crystal & space group & method & result \\
\hline
Ni12Ga3As & P4/mmm & r²SCAN & average QTAIM charge of Ni -0.10 e; average QTAIM charge of Ga 0.46 e; average QTAIM charge of As -0.15 e \\
MgMnB4 & P6/mmm & r²SCAN & abs. cross section per particle volume (small sphere in water, 400–700 nm) 17 μm²/μm³; abs. cross section per particle volume (small sphere in water, 700–1350 nm) 8.4 μm²/μm³ \\
KC2O4N5·2H2O & P1 & r2SCAN+rVV10 & calculated min. direct gap 2.98 eV \\
Ag2BiInS4 & Pmn21 & r2SCAN+rVV10 & energy separation between the two highest valence bands 0.06 eV \\